* SnZnAg2O4 in No. 164, Mg replacing Ag, 25% Mg-doped: DFT (PBEsol) cell length a 3.237 angstrom, c-axis lattice parameter 12.38 angstrom, avg. dopant–NN distance (2 neighbors) 1.963 angstrom, relative change in volume per atom 1.028 %